{"compound": "famatinite Cu3SbS4", "space_group": "I-42m", "system": "Hf_Sb, site fraction 1/4", "method": "rev-vdW-DF2", "remark": "doubtful: it includes the strain energy of another functional's geometry", "ΔE_sub [eV]": -4.00}
{"compound": "MnRhTe", "space_group": "F-43m", "system": "(110) surface, 10.7 Å film", "method": "PBEsol+DMFT", "largest local d moment surviving at long times in the paramagnet [μB]": 3.968, "max. instantaneous d moment [μB]": 4.052}
{"compound": "Zr2SSeTe2", "space_group": "Pm", "system": "nanosheet, 2-layer", "method": "HSE06+D3(BJ)", "remark": "doubtful", "calculated direct band gap [eV]": 0.327}
{"compound": "AuPdSrAs2(100) surface", "space_group": "P4/nmm", "system": "8.9 Å slab", "method": "r²SCAN+rVV10", "density of electronic states g(E) within roughly 0.2 eV on either side of the Fermi level [states/eV per atom]": 0.375}
{"compound": "AlCa2F8", "space_group": "C2/m", "method": "r²SCAN", "density of electronic states g(E) within roughly 0.4 eV on either side of the Fermi level [states/eV per atom]": 1.053}
{"compound": "NbSe2IBr", "space_group": "P-1", "system": "Te_I, site fraction 1/6", "method": "MN15-L", "M_tot per cell [μB]": 1, "maximum local spin moment [μB]": 0.472}
{"compound": "ordered PbS0.2Te0.8", "space_group": "R-3m", "method": "r²SCAN", "remark": "doubtful", "conduction-band effective mass [m_e]": 0.15}
{"compound": "HfSiC2", "space_group": "Pmc21", "system": "(010) surface, 12.4 Å film", "method": "GGA-PBEsol", "ionisation energy [eV]": 3.80}
{"compound": "IrThSi3(100) surface", "space_group": "I4mm", "system": "6.4 Å slab", "method": "r²SCAN+D3(BJ)-ATM+SOC", "surface energy γ [J m-2]": 1.61}
{"compound": "AuPt3Sr2Si4", "space_group": "P-4m2", "method": "r²SCAN", "lattice parameter a [angstrom]": 4.337, "lattice constant c [angstrom]": 9.929}
{"compound": "MgIn2P2", "space_group": "P63/mmc", "system": "(10-10) surface, 6.8 Å film", "method": "GGA-PBEsol", "density of electronic states g(E) within roughly 0.2 eV on either side of the Fermi level [states/eV per atom]": 0.803}
{"compound": "Au3Sc4Ge", "space_group": "R-3m", "method": "PET-MAD-S 1.6 (machine-learned potential)", "remark": "without LO-TO splitting", "highest phonon wavenumber at q = 0 (without LO–TO splitting) [cm⁻¹]": 223}
{"compound": "WCo3Ni4", "space_group": "I4/mmm", "system": "Mn substituting for Co (next to 4 Co and 8 Ni), 1 in 12", "method": "vdW-DF2", "remark": "doubtful: it includes the strain energy of another functional's geometry", "ΔE_sub [eV]": -0.41}
{"compound": "kesterite Cu2ZnGeS4", "space_group": "I-4", "system": "Ni substituting for Cu (site 2 of 2), 25% Ni", "method": "r²SCAN+rVV10", "M_tot per cell [μB]": 1, "maximum local spin moment [μB]": 0.884}
{"compound": "L12 Ni3Ge", "space_group": "Pm-3m", "system": "Pb substituting for Ge, 1 in 8", "method": "optB86b-vdW", "remark": "doubtful: it includes the strain energy of another functional's geometry", "ΔE_sub [eV]": 2.04}
{"compound": "NiSbTe(001) surface", "space_group": "P2_13", "system": "12.5 Å slab", "method": "HSEsol", "remark": "doubtful: it includes the strain energy of another functional's geometry", "surface energy γ [J m-2]": 0.56}
{"compound": "TiTaWRu", "space_group": "P4mm", "system": "neutral Ta vacancy, 32-atom cell", "method": "GGA-PBEsol", "density of electronic states g(E) within roughly 0.4 eV on either side of the Fermi level [states/eV per atom]": 0.680}
{"compound": "VTiN(11-20) surface", "space_group": "P3m1", "system": "5.8 Å slab", "method": "GGA-PBEsol", "surface energy γ [J m-2]": 3.08}
{"compound": "Al7NiRu6", "space_group": "R-3", "system": "Zn_Al (next to 1 Ni and 7 Ru), site fraction 1/14", "method": "optB88-vdW", "density of electronic states g(E) within roughly 0.4 eV on either side of the Fermi level [states/eV per atom]": 0.708}
{"compound": "Ga2Sc5N7(001) surface", "space_group": "C2/m", "system": "13.7 Å slab", "method": "TASK", "ionisation energy [eV]": 3.27}
{"compound": "La2RhAu3Zn4", "space_group": "P-4m2", "system": "neutral Rh-on-Au antisite (5-fold site), 30-atom cell, from the pure elements", "method": "r²SCAN+SOC", "formation energy E_f [eV]": 0.18}
{"compound": "ordered Hf0.8Zr0.2S2", "space_group": "C2/m", "system": "nanosheet, thickness 1 layer", "method": "r²SCAN+D3(BJ)", "cleavage energy Ecl [J m-2]": 0.34}
{"compound": "Sn2NiCu2Au(100) surface", "space_group": "C2/m", "system": "13.0 Å slab", "method": "r²SCAN+rVV10", "density of electronic states g(E) within roughly 0.2 eV on either side of the Fermi level [states/eV per atom]": 0.394}
{"compound": "MnAsSe", "system": "(001) film, about 8 Å thick (on the ordered crystal's own axes), with P for the outermost As", "method": "HSE", "magnetization M [Bohr magnetons per atom]": 0.89}